Zr2V3Al in P63/mmc / r²SCAN / atomic volume 17 A^3/atom
barium gallium aluminum oxide Ba₃Ga₂Al₂O₉ in C2 / r²SCAN / atomic volume 17 A^3/atom
mercury thorium selenide HgThSe₂ in Amm2 / HSEsol / atomic volume 24 A^3/atom
LuB₃O₆ in Ibam / r²SCAN / atomic volume 10 A^3/atom